Calculations on the neutral point defect V_Zr (site 5 of 5) in HfZr₁₂Al₃ (space group #123) (32-atom supercell, referenced to the pure elements) with MACE-MPA-0 (machine-learned potential) yield a formation energy of 2.23 eV.

Calculations on In4BiSb3O8 (space group R-3m) with GGA-PBEsol yield a calculated band gap of 0.00 eV.